{"formula": "hexagonal lanthana", "sg": "P-3m1, No. 164", "case": "pair made of an aluminum-on-lanthanum substitution and a strontium-on-lanthanum substitution (Al_La–Sr_La), -1 charge state, slightly distorted from Cs to C1 symmetry", "xc": "HSE06 at r2SCAN's lattice", "average Al–O bond length over 4 bonds to the defect Al [Å]": 1.798}
{"formula": "rhombohedral perovskite LAO", "case": "iron-on-aluminum substitution (Fe_Al), lowest-energy structure taken separately for each charge", "xc": "DFT (r2SCAN)", "remark": "rough, as the host's stress is far from linear; the supercell may bias an open shell's anisotropy; not checked against measurements", "lowest eigenvalue of the elastic dipole tensor in charge state 0 (positive for lattice expansion) [eV]": 7.4, "intermediate principal elastic dipole component, charge 0 (sign convention: positive = expansive) [eV]": 8.8, "maximum eigenvalue of the elastic dipole tensor P_ij for q = 0 (positive = expansive) [eV]": 8.8}
{"formula": "gas-phase reaction HfCpCl3 → HfCpCl2 + Cl", "xc": "a collision-limit estimate on r2SCAN-D4//PBE0-D3(BJ) with Lindemann falloff", "remark": "not checked against measurements", "log10 of the upper limit to the rate constant in s⁻¹ at 300 °C in 100 Pa of N2": -27.9}
{"formula": "the reaction AlH(CH3)2* → Al(CH3)2* + H* on Al/Ni-terminated NiAl(110) precovered with 3.7 (Cp) per nm²", "case": "1.64 nm² cell", "xc": "harmonic transition-state theory on optB88-vdW//rev-vdW-DF2", "remark": "the same calculation in rev-vdW-DF2 missed its lab check on clean surfaces' barriers; an adsorbed state may be short-lived; the layer rearranges into a higher form than its reference, and a lower one may exist", "log10 k_b (s⁻¹ per site, unit coverages) at 300 °C": 11.4}
{"formula": "am-InGaZnO4 with a surface OH concentration of 6.9 per nm²", "case": "surface O atom (bonded to 2 Zn, and to Zr of the adsorbate; accepting an H bond from O; 1.7 Å below the adsorbate-free surface's top heavy atom) beside the adsorbed product of the step O-H* + O-Zr(NMe2)3* → (O)2Zr(NMe2)2* + HNMe2 (earlier: Zr(NMe2)4 binds at O-H and loses NMe2 as HNMe2), θ = 0.86 nm⁻²", "xc": "PBEsol ΔSCF on r2SCAN+rVV10 geometries", "remark": "its lab check passed, but had no case like this; one small patch, and a learned potential made the glass; the surface is metastable, as it has a lower form; the product may have lower forms", "O 1s core ionization energy (relative to the vacuum level of the surface with no adsorbate, calibrated using one experimental peak) [eV]": 534.44, "binding energy offset of the oxygen 1s photoemission peak from the substrate's own peak [eV]": -0.20}
{"formula": "amorphous 1:2:1 indium-gallium-zinc oxide", "case": "O atom (bonded to 2 In and 2 Ga; 2.86 Å from the defect) at an O vacancy holding one H (charge -1; as H on metal; the missing O was bonded to 1 In and 2 Ga; nearest metals Ga at 1.9 Å, In at 2.0 Å, Ga at 2.5 Å, Zn at 2.7 Å and In at 3.1 Å)", "xc": "HSE06 on r2SCAN geometries", "remark": "such values missed their lab check; a learned potential made the glass; metals trap two of the electrons, and in HSE06 such forms are almost never as stable as charge +1; includes a lasting rearrangement of the glass", "C_Q(¹⁷O) [MHz]": -2.29}
{"formula": "adsorbate-free TiN(100)", "case": "ordered monolayer of the sulfonic acid C6H6O3S (R-SO3H → RSO3* + ½ H2, R = phenyl)", "xc": "BEEF-vdW on rev-vdW-DF2 geometries", "remark": "this kind of calculation missed its lab check", "surface density that minimises the energy per adsorbed molecule (3.2, 3.74 and 4.48 compared) [molecules/nm²]": 3.20}
{"formula": "clean CoSi2(111) (Si-Co-Si trilayer at the surface) after uptake of 8.2 O/nm²", "case": "reaction H2O(g) → O(surface) + H2(g), 1.10 nm² surface cell", "xc": "r2SCAN+rVV10", "remark": "not checked against measurements; a rebuilt layer, which a real surface needn't reach", "cumulative average reaction energy up to this coverage, starting from zero [eV]": -1.40}
{"formula": "the reaction Si2H6* → 2 SiH3* on Ni/Si-terminated NiSi(111) precovered with 2.6 PF3 per nm²", "case": "1.16 nm² cell", "xc": "rev-vdW-DF2", "remark": "this method missed its lab check on clean surfaces' barriers; the surface itself rearranges; the layer rearranges into a higher form than its reference, and a lower one may exist; it binds differently on the clean surface", "ΔE_TS relative to the clean surface (gas-phase reference for both) [eV]": 0.18}
{"formula": "amorphous 3:1:1 indium-gallium-zinc oxide", "case": "O atom (bonded to 1 In and 2 Ga; 3.56 Å from the defect) at interstitial H (charge -1; as H on metal; nearest metals Zn at 1.6 Å, Ga at 1.8 Å, In at 3.1 Å, In at 3.3 Å and In at 3.3 Å)", "xc": "LAK on r2SCAN geometries", "remark": "such values missed their lab check; a learned potential made the glass; usually not the lowest form at this charge", "C_Q(¹⁷O) [MHz]": 3.30}
{"formula": "amorphous Ga-Zn oxide (Ga:Zn = 2:1)", "case": "O atom (neighbours Ga at 1.83 Å (which has 3 O), Zn at 1.90 Å (4 O), Zn at 1.97 Å (4 O); 1.8 Å from the defect) at an O vacancy with one H 3.5 Å away (charge -1; as H on metal; the missing O was bonded to 2 Ga and 1 Zn; the metals nearest to the vacant site are Ga at 1.3 Å, Ga at 1.8 Å, Zn at 2.1 Å, Ga at 3.2 Å and Ga at 3.5 Å)", "xc": "HSE06 ΔSCF on r2SCAN geometries", "remark": "not checked against measurements; a learned potential made the glass; metals trap two of the electrons; without the cell's charged background, about 0.2 eV higher per unit of positive charge", "O 1s core-level shift (CLS) from the mean O binding energy in the pristine film [eV]": -1.31}
{"formula": "clean Ge(100)-p(2×2) surface with asymmetric dimers", "case": "Cl atom (in Cl3Zr; bonded to Zr; one of 2 alike) of the adsorbed product of the step ZrCl4 → ZrCl3* + Cl*, θ = 0.78 nm⁻²", "xc": "PBEsol ΔSCF on r2SCAN+rVV10 geometries", "remark": "its lab check passed, but had no case like this; the product may have lower forms", "Cl 2p3/2 core ionization energy (relative to the vacuum level of the surface with no adsorbate, calibrated using one experimental peak) [eV]": 203.10}